DFT results

According to r2SCAN meta-GGA, Rh2Sc6Sn (Immm) has a number of electrons in occupied 3d states per Sc atom of 1.8, a DOS-weighted average of E − EF over occupied Sc 3d states of -1.66 eV, a number of electrons in occupied 4d states per Rh atom of 8.4, a DOS-weighted average of E − EF over occupied Rh 4d states of -3.02 eV, a number of electrons in occupied 5s states per Sn atom of 1.4 and a DOS-weighted average of E − EF over occupied Sn 5s states of -7.96 eV.
At the r²SCAN+U shifted to the HSE06 gap level, K3MoO9Ta2 (C2/m) shows a calculated E_onset − Eg of 1.75 eV, a threshold energy for direct absorption of 10 per micrometer of 2.76 eV, a direct absorption coefficient at 589 nm of 0.063 per μm and an ideal solar cell efficiency η (thickness L = 0.5 μm, direct absorption) of 3.9 %.
According to r²SCAN shifted to the HSE06 gap with spin–orbit coupling, Br6Pb5S2 (C2/m) has a refractive index at 589 nm at 22° to the c axis of 2.71, a refractive index at 589 nm in a direction 13° from the a axis of 2.79 and a refractive index for 589 nm light polarised parallel to the b-axis of 2.83.
At the r²SCAN+rVV10 level, AsGeSb2Y4 (P2/m) shows a real part ε1 of the complex permittivity for 633 nm light of 3.4 and an absorptive part ε2 of the complex permittivity for 633 nm light of 8.3.